Formula, Symmetry, Functional, Density of states within about 0.2 eV of the Fermi energy [states/eV per atom]
tetragonal Sc₄Ru₃Si (scandium ruthenium silicide), P4/mmm, DFT-HSE06, 0.420